| compound | symmetry | system | theory | remark | isotropic ¹⁷O hyperfine constant A_iso [MHz] | anisotropic part b of the ¹⁷O hyperfine interaction (A∥ = a_iso + 2b) [MHz] |
|---|---|---|---|---|---|---|
| quartz (SiO2) | P3_221 | arsenic–nitrogen complex (As_Si–N_O), charge +1, spin 1/2, about C1 symmetry, nucleus: O with 1 Si at 1.67 Å and 1 As at 1.68 Å, 2.78 Å from the atom with the most spin | r²SCAN on HSE06 geometries | in a test radical the isotropic part was over 25% off the all-electron value | -1.93 | -4.61 |